Within r2SCAN+rVV10, Ca<sub>3</sub>BrCl<sub>5</sub> (space group Cmmm) is found to have a field gradient Vzz (Br) of -9.79 ×10²¹ V/m², a field gradient's asymmetry (Br) of 0.73, a quadrupole coupling size (Br) of 73.1 MHz and a highest NQR line (Br) of 39.7 MHz.
Within r2SCAN, orthorhombic Ti<sub>3</sub>Sn is found to have a field gradient Vzz (Sn) of 2.86 ×10²¹ V/m² and a field gradient's asymmetry (Sn) of 0.01.
Within r2SCAN, the Nb-V-W-Mo compound NbVWMo<sub>2</sub> (space group P2<sub>1</sub>/m) is found to have a field gradient Vzz (Nb) of -0.94 ×10²¹ V/m², a field gradient's asymmetry (Nb) of 0.67, a quadrupole coupling size (Nb) of 7.26 MHz, a highest NQR line (Nb) of 1.17 MHz, a field gradient Vzz (V) of -0.30 ×10²¹ V/m² and a field gradient's asymmetry (V) of 0.12.
Rb<sub>3</sub>H<sub>3</sub>P<sub>2</sub>O<sub>8</sub> (space group C2/m) was studied in r2SCAN, where its field gradient Vzz (P) equals -3.10 ×10²¹ V/m² and its field gradient's asymmetry (P) equals 0.23.
the Ru-Rh-Pt compound RuRhPt<sub>2</sub> (space group I-4m2) was studied in r2SCAN, where its field gradient Vzz (Ru) equals 0.78 ×10²¹ V/m², its field gradient's asymmetry (Ru) equals 0.00, its quadrupole coupling size (Ru) equals 8.73 MHz, its highest NQR line (Ru) equals 2.62 MHz, its field gradient Vzz (Rh) equals -0.19 ×10²¹ V/m² and its field gradient's asymmetry (Rh) equals 0.00.
Within r2SCAN+rVV10, the cesium lithium calcium bromide Cs<sub>2</sub>LiCaBr<sub>5</sub> (space group Cmc2<sub>1</sub>) is found to have a field gradient Vzz (Li) of 0.105 ×10²¹ V/m², a field gradient's asymmetry (Li) of 0.58, a quadrupole coupling size (Li) of 0.102 MHz, a highest NQR line (Li) of 0.054 MHz, a field gradient Vzz (Ca) of -1.56 ×10²¹ V/m² and a field gradient's asymmetry (Ca) of 0.99.
the La-Y-Pd-Sn compound LaYPd<sub>4</sub>Sn<sub>2</sub> (space group R-3m) was studied in r2SCAN, where its field gradient Vzz (La) equals -8.79 ×10²¹ V/m², its field gradient's asymmetry (La) equals 0.00, its quadrupole coupling size (La) equals 43.8 MHz, its highest NQR line (La) equals 9.39 MHz, its field gradient Vzz (Y) equals -3.67 ×10²¹ V/m² and its field gradient's asymmetry (Y) equals 0.00.
YUF6 (space group Fm-3m) was studied in r2SCAN+U, where its field gradient Vzz (Y) equals 0.00 ×10²¹ V/m², its field gradient Vzz (U) equals 0.00 ×10²¹ V/m², its field gradient Vzz (F) equals 3.40 ×10²¹ V/m² and its field gradient's asymmetry (F) equals 0.00.